Computed values

Within DFT-LDA, the (001) surface of Si (21.8 Å thick hydrogen-passivated film) (remark: doubtful: it includes the strain energy of another functional's geometry) is found to have a surface formation energy with respect to the bulk and H2 molecules of 0.340 J/m^2.